Calculated properties

Q: What does the study of adsorption in HSE06+D4 (starting from r2SCAN+rVV10's structures) give for the (102) face of tetragonal ZnBe3Te4 (space group I-42m) (slab: large)?
A: The ΔE_ads(CO) at the HSE06-D4 level is -0.90 eV.

Q: What does r2SCAN+rVV10 give for PbFCl-type neodymium oxide chloride?
A: The shear modulus is 43 GPa and the Young's modulus (Y) is 111 GPa.

Q: What does r2SCAN+U give for the (20-1) face of monoclinic AlWO4 (space group C2/m)?
A: The γ_surf is 0.98 J m-2.

Task: estimate the r²SCAN result for rock-salt HfN (space group Fm-3m).
Answer: density ρ 13.82 g cm⁻³, cohesive energy (E_coh) 7.52 eV per atom and DOS(E_F) 0.297 per eV per atom
Experiment gives it a density of 13.936 g/cm³ (NaCl type, powder, 302 K, X-ray diffraction) and a cohesive energy of 7.57 eV per atom (cubic, atomization energy from thermochemical data at 298 K).